When neutral V_Pt (site 3 of 5) in CrRhPt₁₄ (P4/mmm, tetragonal) (32-atom cell) is calculated with r²SCAN (remark: doubtful), the net spin moment of the cell is 0.925 μB.
When Mg substituting for In in spinel CdIn2O4 (Fd-3m) (25% Mg) is calculated with HLE17, the net spin moment of the cell is 1 μB and the largest spin moment on one atom is 0.135 μB.
When a neutral B interstitial in SrZnB2O5 (C2) (27-atom cell) is calculated with r²SCAN, the net spin moment of the cell is 1 μB and the largest spin moment on one atom is 0.247 μB.
When neutral Fᵢ in Bi₃SbSe₃Te₃ (Cm, monoclinic) (30-atom cell) is calculated with r2SCAN+rVV10 (remark: doubtful: the moment doesn't fit the electron count, so bands are partly filled on this k-mesh), the net spin moment of the cell is 0.556 μB and the largest spin moment on one atom is 0.084 μB.
When neutral Liᵢ in KAuO₂ (Cmcm, orthorhombic) (48-atom cell) is calculated with HLE17, the net spin moment of the cell is 1 μB and the largest spin moment on one atom is 0.091 μB.
When Rb_Ba (site 2 of 2) in Ba₃Zr₂TiO₉ (P-3m1, trigonal) (1 in 9) is calculated with GGA-PBEsol (remark: doubtful), the net spin moment of the cell is 0.987 μB.
We ran r²SCAN on Ag substituting for Mg (site 1 of 3) in Mg3SeTe2 (Cc) (1 in 18) and found that its net spin moment of the cell is 1 μB and its largest spin moment on one atom is 0.224 μB.
We ran vdW-DF-C09 on W_Ti in tetragonal Mg₂TiO₄ (1 in 4) and found that its net spin moment of the cell is 2 μB and its largest spin moment on one atom is 1.046 μB.
When S_O (site 2 of 2) in Mg₂VO₃ (Immm, orthorhombic) (1 in 18) is calculated with GGA-PBEsol, the net spin moment of the cell is 0.000 μB and the largest spin moment on one atom is 2.076 μB.
When Se_Nb in zeta-Nb₂O₅ (1 in 8) is calculated with r2SCAN-L, the net spin moment of the cell is 1 μB and the largest spin moment on one atom is 0.180 μB.
When Co_Hg in hexagonal HgO (16.7% Co) is calculated with rVV10, the net spin moment of the cell is 3.03 μB and the largest spin moment on one atom is 2.463 μB.
We ran r2SCAN+D4 on neutral V_Mg in MgCdZnSe₃ (Cm, monoclinic) (36-atom cell) (remark: doubtful: the moment doesn't fit the electron count, so bands are partly filled on this k-mesh) and found that its net spin moment of the cell is 1.859 μB and its largest spin moment on one atom is 0.274 μB.